compound & space group & case & theory & remark & result \\
\hline
InGaZnO$_{4}$ & P2/m & V$_\text{Ga}$, cation-ordered structure, total magnetic moment 1 μB for q = 0 and 0 μB for q = -1 & DD-r2SCAN & one charge is never the lowest (negative U); the same atoms are lower as another defect; such barriers missed their lab check, and real ones can be far lower & classical electron-capture energy barrier from the crossing of the configuration-coordinate curves, initial charge 0 0.00 eV; activation barrier for capture of an electron at charge 0, Marcus model 0.00 eV; Marcus barrier height for hole trapping at the defect with charge -1 0.13 eV \\
non-crystalline Si$_{3}$N$_{4}$ with 4.3 surface NH$_{2}$ and 4.3 surface NH per square nanometer & - & reaction C11H19O2* + H2 → Hthd + H* at a full inhibitor layer of 2,2,6,6-tetramethyl-3,5-heptanedione (enol) (bound by Hthd + NH2* → C11H19O2* + NH3; 1.7 per nm²), 1.16 nm² supercell, gas pressure 10 Pa & transition-state theory on ωB97M-V//r2SCAN+rVV10 & r2SCAN+rVV10 missed its lab check on layers' densities and losses; crowded by its periodic images; its edge-sharing tetrahedra may be unusually reactive; one patch of a glass that a learned potential made; the slab has a lower form & lg(r$_{net}$ / s⁻¹) per site, competing pathways excluded, T = 150 °C -23.7; lg(r$_{net}$ / s⁻¹) per site, competing pathways excluded, T = 250 °C -18.8; lg(r$_{net}$ / s⁻¹) per site, competing pathways excluded, T = 350 °C -15.5; lg(r$_{net}$ / s⁻¹) per site, competing pathways excluded, T = 450 °C -13.1 \\
gas-phase dissociative ionization e⁻ + GeMe3 → GeMe2 + CH3⁺ + 2 e⁻ & - & - & PBE0-D3(BJ)//ωB97X-D3(BJ) & not checked against measurements; a structure keeps a stray imaginary mode & thermochemical reaction threshold ΔE(0 K) 12.11 eV \\
the reaction CHCO* → CH* + CO* on W(110) & - & - & rev-vdW-DF2 & - & d(C–C) at the saddle point for the bond being cleaved 1.92 Å; magnitude of the TS imaginary frequency with the slab atoms held fixed 341 cm^-1; net charge on the adsorbate at the saddle point (Bader partitioning) -1.58 e; ΔZPE‡ (forward) -0.05 eV \\
gas-phase reaction TaF4(OSiMe3) → TaF4 + OSiMe3 & - & - & a collision-limit estimate on ωB97M(2)//PBE0-D3(BJ) & not checked against measurements & maximum possible log10 k∞ at 200 °C, k∞ in s⁻¹ -39.7; maximum possible log10 k∞ at 300 °C, k∞ in s⁻¹ -29.4; maximum possible log10 k∞ at 400 °C, k∞ in s⁻¹ -22.2 \\
amorphous In-Ga-Zn oxide (In:Ga:Zn = 2:1:2) & - & O atom (bonded to 1 In, 1 Ga and 1 Zn; 3.24 Å from the defect) at an O vacancy (charge 0; the missing O was bonded to 2 Ga and 1 Zn; nearest metals Ga at 1.4 Å, Ga at 1.7 Å, Zn at 2.0 Å, Zn at 3.0 Å and In at 3.2 Å) & r²SCAN & not checked against measurements; a learned potential made the glass; with the core hole its sign may differ & initial-state O 1s core-level binding energy shift relative to the O average in the defect-free film -0.31 eV; initial-state chemical shift of the O 1s XPS binding energy from the same atom's defect-free value -0.13 eV \\
a-HfO$_{2}$-coated WS$_{2}$ monolayer & - & Hf atom (bonded to 7 O at 2.09 to 2.32 Å; 5.5 Å into the amorphous HfO2 from the interface) in a stack & r2SCAN ΔSCF on HSE06+D3(BJ) geometries & atoms' shifts narrowly missed their lab check; one small model of the interface; the frozen core made Hf's shifts 21% too large in test molecules & ΔBE(Hf 4f) vs. the amorphous HfO$_{2}$ interior mean 0.33 eV \\
polar orthorhombic (Pca21) Hf0.5Zr0.5O2 with Gd on 3.12% of the cation sites, Sc on 3.12% of the cation sites and compensating vacancies on 1.56% of the O sites & - & stress-free, one quasi-random Hf15Zr15GdScO63 cell, single domain, axis 1 the long one and 3 along the polarization as counted from fluorite & DFT-LDA & not checked against measurements & stiffness tensor element c$_{11}$ 397 GPa; stiffness tensor element c$_{22}$ 393 GPa; stiffness tensor element c$_{33}$ 385 GPa; stiffness tensor element c$_{23}$ 133 GPa; stiffness tensor element c$_{13}$ 134 GPa; stiffness tensor element c$_{12}$ 166 GPa \\